formula	symmetry	system	functional	remark	result
tetragonal KRb₃Cl₈F₄	I4/mmm, #139	-	DFT (PBEsol)	doubtful	orientationally averaged effective hole mass (harmonic average) 2.221 m_e
rhombohedral Cs₄KCuBi₂	R-3m, #166	-	DFT (r2SCAN)	-	orientationally averaged effective hole mass (harmonic average) 1.075 m_e; enthalpy of mixing ΔH_mix from the R-3m end members Cs₅CuBi₂ and K₅CuBi₂ 34.77 meV/atom
trigonal Al₂SiGeO₆	P31m, #157	-	TASK	-	orientationally averaged effective hole mass (harmonic average) 0.817 m_e
tetragonal Li₂MgTiO₄	I-4m2, #119	-	DFT (r2SCAN)	doubtful	orientationally averaged effective hole mass (harmonic average) 1.479 m_e
cubic NbGaF₆	Fm-3m, #225	-	DFT-LDA	-	orientationally averaged effective hole mass (harmonic average) 0.857 m_e
monoclinic WSSe	Pm, #6	two-dimensional crystal, 2 layers	DFT-LDA	-	orientationally averaged effective hole mass (harmonic average) 1.132 m_e
cubic LaCrF₆	Fm-3m, #225	-	DFT (PBEsol)	doubtful	orientationally averaged effective hole mass (harmonic average) 8.081 m_e
orthorhombic TaNbSbO₇F	Amm2, #38	-	DFT-LDA	-	orientationally averaged effective hole mass (harmonic average) 2.237 m_e
triclinic BaCuO₄	P-1, #2	-	PBEsol+U	doubtful	orientationally averaged effective hole mass (harmonic average) 2.487 m_e
ZrTeS4	P2/m	sheet, 2 layers	HISS+SOC	-	orientationally averaged effective hole mass (harmonic average) 0.175 m_e
KPb2C2O6F	P63/mmc	-	TASK	-	orientationally averaged effective hole mass (harmonic average) 3.366 m_e
Rb2MgClBr3	Immm	-	DFT (r2SCAN)	doubtful	orientationally averaged effective hole mass (harmonic average) 2.132 m_e